First-principles data

transition-state theory on RPBE//r²SCAN+rVV10 predicts that the reaction O-SiHCl2* + H2O2 → O-SiHCl(OOH)* + HCl (co-reactant's ligand exchange; following O-H* + SiHCl3 → O-SiHCl2* + HCl; the grafted Si is bonded to one O of the surface) on (101) face of α-cristobalite (SiO2) bearing 4.9 single silanols (≡Si–OH) per square nanometre (1.63 nm² supercell) (remark: r2SCAN+rVV10 missed its lab check on barriers; a higher saddle may lie on the way) has a log10 of the rate of crossing the barrier in s⁻¹ (from the gas at 1 Torr, per free site, 100 °C) of -10.9, a log10 of the rate of crossing the barrier in s⁻¹ (from the gas at 1 Torr, per free site, 200 °C) of -8.7, a log10 of the rate of crossing the barrier in s⁻¹ (from the gas at 1 Torr, per free site, 300 °C) of -7.3 and a log10 of the rate of crossing the barrier in s⁻¹ (from the gas at 1 Torr, per free site, 400 °C) of -6.3.

r²SCAN molecular dynamics gives the recoil ejection of F from the surface of initially bare MgO(100), then modified (O replaced by 2 F: 2.8 per nm²) (kick along the outward normal to the F atom, which has 4 F-Mg bonds to the surface and lies 2.01 Å below the highest atom, 1.41 nm² cell at 0 K, one trajectory after a recoil of 17.41 eV) a gain in potential energy (at 4.09 fs) of 1.04 eV, a gain in potential energy (at 8.42 fs) of 3.75 eV, a gain in potential energy (at 12.45 fs) of 5.85 eV, a gain in potential energy (at 17.79 fs) of 5.45 eV, a gain in potential energy (at 24.25 fs) of 5.26 eV and a gain in potential energy (at 29.97 fs) of 6.33 eV.

RPBE on r²SCAN geometries predicts that the recoil ejection of In from the surface of clean InAs(110) surface (T = 0 K, cell area A = 1.57 nm², outward recoil ⊥ surface, In bound to 3 substrate As atoms, height −0.72 Å relative to the topmost atom) (remark: not checked against measurements) has a frozen-atom removal energy (to take neutral In far away with every atom frozen) of 4.61 eV.

LDA on r²SCAN+rVV10 geometries gives a wurtzite AlN(0001) film sandwiched between Ti-terminated TiN(111) electrodes under short-circuit conditions (8 cation planes thick, rock-salt TiN strained to fit the film, abrupt single-domain model, with 1/3 N removed for each outermost cation at its top interface) (remark: not checked against measurements; sensitive to spin) a difference between the polarities in the two interfaces' mean electron barrier (polarized up minus down) of 0.20 eV.

RPBE//rev-vdW-DF2 predicts that the reaction MoO2(acac)2* → MoO2(acac)* + acac* on Mo(321) precovered with 5.4 CH3 per nm² (1.67 nm² cell, acac: acetylacetonate) (remark: the layer rearranges into a higher form than its reference, and a lower one may exist; the barrier may be far too high, as the path may not begin at the reactant's lowest pose; the search may have missed a lower arrangement of the layer; DFT didn't follow the whole path) has an activation barrier from the adsorbed reactant of 1.04 eV.

r²SCAN ΔSCF gives a Zn atom (neighbours O at 1.89, 2.04 and 2.08 Å; H at 1.64 Å; nearest metal In at 2.79 Å; 1.64 Å from the defect) at interstitial H (charge -1; as H on metal; nearest metals Zn at 1.6 Å, In at 2.1 Å, In at 2.6 Å, In at 3.0 Å and In at 3.4 Å) in non-crystalline In–Ga–Zn oxide with [In]:[Ga]:[Zn] = 2:1:2 (remark: not checked against measurements; a learned potential made the glass; usually not the lowest form at this charge; without the cell's charged background, about 0.2 eV higher per unit of positive charge) a core-level Zn 2p binding-energy shift (relative to its element's mean in the defect-free film) of -0.02 eV.

r²SCAN on HSE06 geometries gives Sr on Hf's site next to W on Hf's site in monoclinic HfO2 (P21/c) (charge -2, spin 1, about C1 symmetry, nucleus: O with 1 W at 1.97 Å, 1 Hf at 2.00 Å and 1 Sr at 2.43 Å, 1.97 Å from the atom with the most spin) a quadrupole coupling eQVzz/h of ¹⁷O of -2.83 MHz and a net spin on the atom (in its Voronoi cell) of 0.071 electrons.

r2SCAN meta-GGA gives an O atom (bonded to 3 In; 3.92 Å from the defect) at interstitial H (charge -1; as H on metal; nearest metals In at 1.8 Å, In at 2.2 Å, In at 2.8 Å, In at 3.0 Å and In at 3.3 Å) in In-Zn-O in the amorphous phase (In:Zn at. ratio 5:1) (remark: such values missed their lab check; a learned potential made the glass; the structure isn't a minimum in HSE06; usually not the lowest form at this charge) a quadrupole coupling C_Q of ¹⁷O of 2.84 MHz and a field-gradient asymmetry η of 0.79.

a collision-limit estimate on CCSD(T)//PBE0-D3(BJ) with Lindemann falloff predicts that the gas-phase reaction PtI2 → PtI + I (remark: not checked against measurements; a large T1 diagnostic; the program warned about an electronic state; spin-orbit coupling is treated only roughly) has a log10 of an upper bound on the rate constant in s⁻¹ (300 °C, in 100 Pa of N2) of -10.1.

CCSD(T)//ωB97X-D3(BJ) predicts that the gas-phase dissociative ionization e⁻ + GeCl2(NMe2) → GeCl(NMe2)⁺ + Cl + 2 e⁻ (remark: not checked against measurements) has a thermochemical threshold energy at 0 K of 10.41 eV.

PBEsol (partly with r²SCAN force constants) + T-matrix and Boltzmann transport predicts that a substitutional antimony impurity at the zinc site (SbZn) in wurtzite zinc oxide (P6_3mc, no. 186) (1 × 10²⁰ cm⁻³ defects in the +2 charge state, 1 unpaired electron each, excluding scattering by free carriers) (remark: the same calculation in r2SCAN missed its lab check on dopants that give free carriers; leaves out scattering by the defect's spin or reorientation) has a mean phonon-defect scattering rate from the mass change alone (1.5 THz) of 1.2 ns⁻¹, a mean phonon-defect scattering rate from the mass change alone (2 THz) of 6.9 ns⁻¹, a mean phonon-defect scattering rate from the mass change alone (3 THz) of 21 ns⁻¹ and a mean phonon-defect scattering rate from the mass change alone (4 THz) of 15 ns⁻¹.

optB88-vdW//rev-vdW-DF2 predicts that C2H4 adsorbed on the (100) facet of NiAl with Al as the terminating layer (remark: the same calculation in rev-vdW-DF2 missed its lab check) has an adsorption energy (negative if bound) of -1.85 eV and a formation energy (against CH4(g) and H2(g)) of 0.46 eV.

r2SCAN meta-GGA predicts that an ordinary As-As bond with an additional oxygen atom close to the interface between an Al2O3 overlayer and As-terminated GaAs(001) (top interface Al2O3/GaAs(001) with As termination, no. 1, 1.0 Å on the GaAs side) (remark: one site in one model; shallow levels aren't counted; the passivant doesn't stay bonded at the defect; the defect moves or rebonds away from this site; includes a wider rearrangement of the stack) has a stable charge with the Fermi level at the VBM of GaAs of 0.00 e and a stable charge with the Fermi level at the CBM of GaAs of -2 e.

r2SCAN meta-GGA predicts that N_O in the TiN(001)/m-HfO2(010)/TiN(001) stack with 3.7 excess O per nm² (N = 9.4×10¹³ cm⁻², m-HfO2 site coordinated to 3 Hf, 4.3 Å from the electrode's outermost plane at interface 1) (remark: one site in one model) has a number of Bader electrons that the electrode gains from the defect of -0.36, a Bader charge of the N atom of -1.75 e and a length of the N atom's shortest bond, to Hf of 2.030 Å.

HSE06 on r²SCAN geometries gives an O atom (bonded to 3 Ga; 3.92 Å from the defect) at interstitial H (charge -1; as H on metal; nearest metals Ga at 1.6 Å, Ga at 1.6 Å, Ga at 2.9 Å, Ga at 3.0 Å and Ga at 3.3 Å) in Ga-Zn-O in the amorphous phase (Ga:Zn at. ratio 5:1) (remark: such values missed their lab check; a learned potential made the glass; usually not the lowest form at this charge) a quadrupole coupling C_Q of ¹⁷O of 5.73 MHz.

HSE06 on r²SCAN geometries gives an In atom (bonded to 4 O; 3.83 Å from the defect) at an O vacancy with one H 2.8 Å away (charge -1; as H on metal; the missing O was bonded to 2 Ga and 2 Zn; the metals nearest to the vacant site are Ga at 1.5 Å, Ga at 1.6 Å, Zn at 2.5 Å, Zn at 2.8 Å and Ga at 3.6 Å) in amorphous InGaZnO4 of low density (5.24 g/cm³) (remark: such values missed their lab check, which had only other elements; a learned potential made the glass; metals trap two of the electrons, and in HSE06 such forms are almost never as stable as charge +1) a quadrupole coupling C_Q of ¹¹⁵In of -473 MHz.